Simulation summary

The F–vacancy complex (F_N–V_Ga) in gallium mononitride (charge +1, spin 1, about Cs symmetry, nucleus: Ga with 4 N at 1.87 to 1.98 Å, 4.68 Å from the atom with the most spin) was studied in DD-PBE0 on HSE06 geometries (remark: the ground state is unsure), where its e²qQ/h for ⁶⁹Ga equals -24.4 MHz and its local spin population from Voronoi analysis equals 0.001 electrons.
Within r²SCAN on HSE06 geometries, Cu on Ga's site in beta-Ga2O3 (C2/m) (charge +1, spin 3/2, on the Ga site with 6 O at a mean 2.00 Å, about Cs symmetry, nucleus: Ga with 4 O at 1.82 to 1.89 Å, 3.4 Å from the atom with the most spin, mean of 2 alike) is found to have an e²qQ/h for ⁶⁹Ga of 24.0 MHz and a local spin population from Voronoi analysis of -0.002 electrons.